Li2SiN4S (I-4)
functional: r²SCAN
ρ: 2.86 g/cc
ΔE vs. competing phases: 280 meV per atom
cohesive energy: 4.41 eV/atom

ZrScP2 (P6_3/mmc), spin-orbit: if heavy
functional: r²SCAN
ρ(300 K) for 8 nm × 8 nm wire (r2SCAN, SOC-corrected where applicable): 63.0 uOhm cm

SnGa2CdP4 (I-4)
functional: HSE06+D3
E_form: -0.30 eV/atom

NaCl-type LuSe
functional: r²SCAN
rms Fermi velocity: 9.24 10⁵ m/s
ωp,a: 6.89 eV
ħω_p,b: 6.89 eV
c-axis plasma energy ħω_p: 6.89 eV

La2AcPo3 (Immm)
functional: r²SCAN
photon-energy span of the hyperbolic band: 0.00 eV
CIELAB chroma: 22
L* colour parameter: 44
CIELAB red–green component: 21
b* color value (+ yellow, − blue): -6
smallest principal plasma frequency ħω_p: 3.96 eV

Al4Na11KF24 (P1)
functional: r²SCAN
remark: without LO-TO splitting
highest optical phonon frequency at Γ: 668 1/cm

Sn3CaS4 (R3)
functional: r²SCANh
theoretical bandgap energy: 1.58 eV

ZrTiNb (P3m1)
functional: r²SCAN
maximum magnetic moment on an individual atom: 0.81 Bohr magnetons
magnetization: 0.00 T
magnitude of the spin polarization at the Fermi level: 0.00 %
magnetic energy difference ΔE = E_other − EFM (lowest-energy other order): -15 meV per magnetic atom